Calculated properties

Li<sub>3</sub>NiS<sub>8</sub> in R-3 by r2SCAN -> width of the hyperbolic energy window 0.00 eV, chroma 22, L* 55, CIELAB a* 13, CIE b* 17, lowest principal plasma energy 2.71 eV